Simulation summary

According to r²SCAN+rVV10, a surface Si atom (bonded to 3 Ge, and to Cl of the adsorbate; 0.5 Å below the adsorbate-free surface's top heavy atom) beside reacted SiHCl3 (split into Cl2HSi (on Ge) and Cl (on Si)) on bare Si0.5Ge0.5(100), with buckled dimers (p(2×2)) (coverage 0.82 per nm²) (remark: one random arrangement of the alloy; other products may be lower) has a Si-Ge bond length (min) of 2.40 Å, a longest Si-Ge bond distance of 2.45 Å and a bond length between surface Si and adsorbate Cl of 2.08 Å.